1. orthorhombic HfCs$_2$SeS$_2$ (space group Cmcm): r²SCAN+rVV10 mean Bader basin volume (Cs) 38.5 Å³, mean Bader basin volume (Hf) 13.9 Å³, mean Bader basin volume (Se) 46.6 Å³, mean Bader basin volume (S) 32.1 Å³
2. orthorhombic GaSr$_2$Si (space group Amm2): DFT (r2SCAN) mean Bader basin volume (Sr) 22.2 Å³, mean Bader basin volume (Ga) 35.2 Å³, mean Bader basin volume (Si) 38.0 Å³
3. orthorhombic PtPdNb$_2$ (space group Cmmm): DFT (r2SCAN) mean Bader basin volume (Nb) 13.8 Å³, mean Bader basin volume (Pd) 17.2 Å³, mean Bader basin volume (Pt) 19.6 Å³
4. Nb14MoSn (space group P4/mmm): DFT (r2SCAN) mean Bader basin volume (Nb) 17.7 Å³, mean Bader basin volume (Mo) 19.2 Å³, mean Bader basin volume (Sn) 23.0 Å³
5. tetragonal PaSb$_2$ (space group P4/nmm): r²SCAN+rVV10 mean Bader basin volume (Pa) 22.4 Å³, mean Bader basin volume (Sb) 29.4 Å³
6. tetragonal Pt$_3$IrLa$_2$Sb$_4$ (space group P-4m2): DFT (r2SCAN) mean Bader basin volume (La) 22.8 Å³, mean Bader basin volume (Ir) 23.7 Å³, mean Bader basin volume (Pt) 24.3 Å³, mean Bader basin volume (Sb) 21.4 Å³
7. USb2O6 (space group C2/m): r²SCAN+rVV10 mean Bader basin volume (U) 14.6 Å³, mean Bader basin volume (Sb) 18.3 Å³, mean Bader basin volume (O) 13.5 Å³
8. tetragonal MnTl$_2$GeSe$_4$ (space group I-42m): r²SCAN+rVV10 mean Bader basin volume (Tl) 27.1 Å³, mean Bader basin volume (Mn) 15.0 Å³, mean Bader basin volume (Ge) 15.3 Å³, mean Bader basin volume (Se) 31.4 Å³
9. triclinic Zr$_9$LaO$_{20}$ (space group P1): DFT (r2SCAN) mean Bader basin volume (La) 16.7 Å³, mean Bader basin volume (Zr) 10.1 Å³, mean Bader basin volume (O) 12.4 Å³
10. orthorhombic Al$_2$VTi$_2$ (space group Amm2): DFT (r2SCAN) mean Bader basin volume (Ti) 12.9 Å³, mean Bader basin volume (V) 15.4 Å³, mean Bader basin volume (Al) 18.4 Å³
11. BaPtAs2 (space group P2/m): r²SCAN+rVV10 mean Bader basin volume (Ba) 26.2 Å³, mean Bader basin volume (Pt) 24.9 Å³, mean Bader basin volume (As) 24.4 Å³
12. rhombohedral PaBa$_3$NaO$_6$ (space group R-3c): DFT (r2SCAN) mean Bader basin volume (Na) 9.0 Å³, mean Bader basin volume (Ba) 25.2 Å³, mean Bader basin volume (Pa) 15.1 Å³, mean Bader basin volume (O) 16.9 Å³
13. tetragonal Ba$_2$Pd$_4$GeBi$_3$ (space group P-4m2): r²SCAN+rVV10 mean Bader basin volume (Ba) 26.4 Å³, mean Bader basin volume (Pd) 22.7 Å³, mean Bader basin volume (Ge) 22.0 Å³, mean Bader basin volume (Bi) 27.4 Å³
14. orthorhombic AuGe (space group Fddd): DFT (r2SCAN) mean Bader basin volume (Au) 21.9 Å³, mean Bader basin volume (Ge) 16.1 Å³
15. SnEuTeO6 (space group P312, #149): DFT (r2SCAN) mean Bader basin volume (Eu) 18.6 Å³, mean Bader basin volume (Sn) 10.3 Å³, mean Bader basin volume (Te) 9.1 Å³, mean Bader basin volume (O) 15.3 Å³
16. RbBaPO4 (space group Pnma): DFT (r2SCAN) mean Bader basin volume (Rb) 23.0 Å³, mean Bader basin volume (Ba) 23.7 Å³, mean Bader basin volume (P) 2.8 Å³, mean Bader basin volume (O) 15.9 Å³